Computed values

Within HISS, O interstitial in amorphous In-Ga-Zn-O (In:Ga:Zn = 3:1:1) (at a site where it rests at charge 0 as a peroxide ion, with O bonded to Zn at 2.01 Å, Zn at 2.01 Å, Zn at 2.09 Å, and O bonded to Zn at 1.95 Å, In at 2.42 Å, Zn at 2.46 Å) (remark: a learned potential made the glass; not checked against measurements, and a related check on crystals missed; a single hole may be bound too weakly; one site in one model) is found to have an effective correlation energy U of -1.22 eV.

hydrogen interstitial close to the amorphous Al₂O₃/amorphous InGa₃Zn₂O₈ interface (0.6 Å from interface 1 in a-InGa₃Zn₂O₈, bonded to 1 O for q = +1 and to 1 Ga + 1 Zn for q = -1) was studied in TASK (remark: one site in one model; the H stays a proton, with its electrons on the stack's own atoms; not converged with the cell's size; its depth differs with its charge; the same calculation in HSE06 missed its lab check), where its effective correlation energy U (charge 0) equals -4.16 eV.

Within HISS, H interstitial near SiO₂ on polar-face 4H-SiC (2.4 Å into the 4H-SiC from interface 2, the C face, (000-1), of 4H-SiC against SiO2, bonded to 1 C + 1 Si at charge +1, bonded to 1 C at charge -1) (remark: one site in one model; the same calculation in HSE06 missed its lab check) is found to have an effective correlation energy U (charge 0) of 1.97 eV.

Within HISS, hydrogen interstitial close to the amorphous Al₂O₃/amorphous InGaZnO₄ interface (on the a-Al₂O₃ side, 5.2 Å from interface 2, bonds: 1 O at charge +1, 1 Al at charge -1) (remark: one site in one model; the same calculation in HSE06 missed its lab check) is found to have an effective correlation energy U (charge 0) of -3.77 eV.